DD-RSH-CAM predicts that As on Al's site in Al7BN8 [Cm] (an ordered alloy, on the 4b site with 4 N neighbours at a mean 1.90 Å) (remark: this charge state isn't settled) has a d_min(As–N), q = +2 of 1.74 Å, an off-centre displacement of the As atom at charge +2 of 0.13 Å, a d_min(As–N), q = 0 of 1.90 Å, an off-centre displacement of the As atom at charge 0 of 0.29 Å, a d_min(As–N), q = -2 of 1.99 Å and an off-centre displacement of the As atom at charge -2 of 0.50 Å.
r2SCAN meta-GGA gives As in an interstitial position in monoclinic InAl7N8 [Cm] (ordered phase of the alloy) (remark: the guest may have taken a host atom's site) a d_min(As–N), q = +5 of 1.79 Å.